First-principles data

With r2SCAN, we obtain for Heusler TaCo2Al (-1.5% uniaxial strain along [110]) (remark: without LO-TO splitting) a highest zone-center phonon frequency of 340 cm-1.

With r2SCAN, we obtain for In2TlAl2Sb5 (space group Imm2) (at 1.5 GPa) (remark: without LO-TO splitting) a highest zone-center phonon frequency of 319 cm-1.

Calculations on GaAlSe2 (space group P-6m2) with rVV10 (remark: without LO-TO splitting) yield a highest zone-center phonon frequency of 439 cm-1.

Calculations on Cu5InAl4 (space group P4/mmm) with PBEsol (remark: without LO-TO splitting) yield a highest zone-center phonon frequency of 307 cm-1.

Calculations on pyrochlore lutetium titanate (space group Fd-3m) (+1% uniaxial strain along [001], other dimensions held) with PBEsol (remark: without LO-TO splitting) yield a highest zone-center phonon frequency of 779 cm-1.

Calculations on In2Ga3N5 (space group Imm2) with r2SCAN (remark: without LO-TO splitting) yield a highest zone-center phonon frequency of 676 cm-1.

With r2SCAN, we obtain for Ga5P4As (space group R3m) (on the lattice of Ga5P4Sb) (remark: without LO-TO splitting) a highest zone-center phonon frequency of 365 cm-1.

With PBEsol, we obtain for NaMgSb (space group F-43m) (remark: without LO-TO splitting) a highest zone-center phonon frequency of 202 cm-1.

With PET-OMat-S (machine-learned potential), we obtain for MgCu2SnSe3Te (space group Cm) (remark: without LO-TO splitting) a highest zone-center phonon frequency of 274 cm-1.

Calculations on SrCuSi (space group P63/mmc) with r2SCAN (remark: without LO-TO splitting) yield a highest zone-center phonon frequency of 304 cm-1.

With r2SCAN, we obtain for TaFePtPd (space group I-4m2) (+2% biaxial strain in the (001) plane) (remark: without LO-TO splitting) a highest zone-center phonon frequency of 185 cm-1.

Calculations on hexagonal close-packed platinum with LDA (remark: without LO-TO splitting) yield a highest zone-center phonon frequency of 194 cm-1.